First-principles data

When gillespite (FeBaSi₄O₁₀) is calculated with rev-vdW-DF2, the formation energy per atom is -2.71 eV per atom.